1. InGaZnO4 in the amorphous state, O atom (bonded to 1 In, 1 Ga and 2 Zn; 3.55 Å from the defect) at an O vacancy (charge +2; the missing O was bonded to 1 In and 3 Zn; nearest metals Zn at 2.2 Å, In at 2.2 Å, Zn at 2.4 Å, Zn at 2.5 Å and Zn at 3.3 Å): HSE06 on r2SCAN geometries (remark: such values missed their lab check; a learned potential made the glass) oxygen-17 quadrupolar coupling C_Q 1.99 MHz